DFT results

Crystal & Symmetry & System & Theory & Surface energy [J/m2] \\
\hline
orthorhombic Zn$_{3}$(BO$_{3}$)$_{2}$(011) surface & Pnnm, No. 58 & - & r²SCAN & 0.6 \\
tetragonal ZrFe$_{2}$Si$_{2}$(105) surface & I4/mmm, No. 139 & - & r²SCAN & 2.1 \\
trigonal MgAl$_{2}$Ge$_{2}$(01$\bar{1}$3) surface & P$\bar{3}$m1, No. 164 & - & r²SCAN & 0.9 \\
orthorhombic Ti$_{3}$O(201) surface & Cmmm, No. 65 & - & r²SCAN & 2.2 \\
Al3O4(OH) & Cc & (310) surface & r²SCAN & 1.7 \\
hexagonal HfIrAs(21$\bar{3}$1) surface & P$\bar{6}$2m, No. 189 & - & r²SCAN & 1.2 \\
tetragonal BaMgPF(103) surface & P4/nmm, No. 129 & - & r²SCAN & 0.7 \\
tetragonal HfZrOs$_{4}$Si$_{2}$(113) surface & P4/mmm, No. 123 & - & r²SCAN & 2.5 \\
hexagonal YHf$_{2}$(11$\bar{2}$0) surface & P6/mmm, No. 191 & - & r²SCAN & 1.7 \\
ScMo3 & Fm-3m & (331) surface & r²SCAN & 2.3 \\
ZrTaN2 & P63/mmc & (10-12) surface & r²SCAN & 1.8 \\
orthorhombic SrPb$_{2}$S$_{3}$(150) surface & Immm, No. 71 & - & r2SCAN+rVV10 & 0.5 \\
monoclinic AgInSi$_{2}$O$_{6}$(11$\bar{1}$) surface & C2/c, No. 15 & - & r²SCAN & 0.9 \\
triclinic AgBi$_{2}$SbO$_{4}$(TeO$_{3}$)$_{2}$(010) surface & P$\bar{1}$, No. 2 & - & r²SCAN & 0.3 \\
TlCuZn14S16 & P-4m2 & (112) surface & r²SCAN & 0.6 \\
orthorhombic ordered Ta$_{0.5}$Nb$_{0.5}$CuAl & Amm2 & (011) slab & r²SCAN & 2.4 \\